Calculated properties

silicon (100) surface in the 2×1 reconstruction with one chlorine atom bonded to each dimer atom, surface Si atom (bonded to Cl and 2 Si, and to F of the adsorbate; 2.0 Å below the adsorbate-free surface's top heavy atom; one of 2 alike) beside reacted XeF2 (split into Xe (with no bond to the surface) and 2 × F (on Si)), adsorbed at an areal density of 0.85/nm²
functional: r2SCAN ΔSCF on r2SCAN+rVV10 geometries
remark: its lab check passed, but had no case like this; other products may be lower
Si 2p3/2 binding energy (referenced to the vacuum level of the adsorbate-free surface, calibrated to one measured line): 106.95 eV
Si 2p3/2 chemical shift referenced to the substrate's own Si 2p3/2 line: 2.03 eV
Si 2p3/2 XPS shift due to initial-state effects, measured from the substrate's own peak: 1.35 eV
final-state contribution to the Si 2p3/2 core-level shift relative to the substrate peak: 0.68 eV

α-cristobalite SiO2(101) with OSiMe3 and OH coverages of 2.4 and 2.4 nm⁻², Si atom (in C3H9Si; bonded to 3 C, and to O of the surface) of the adsorbed product of the step O-H* + SiMe3(NMe2) → O-SiMe3* + HNMe2, adsorbed at an areal density of 0.61/nm²
functional: r2SCAN ΔSCF on r2SCAN+rVV10 geometries
remark: its lab check passed, but had no case like this; one of several forms of this termination; the product may have lower forms
Si 2p3/2 binding energy (referenced to the vacuum level of the adsorbate-free surface, calibrated to one measured line): 105.68 eV
Si 2p3/2 chemical shift referenced to the substrate's own Si 2p3/2 line: -2.16 eV
Si 2p3/2 XPS shift due to initial-state effects, measured from the substrate's own peak: -1.80 eV
final-state contribution to the Si 2p3/2 core-level shift relative to the substrate peak: -0.36 eV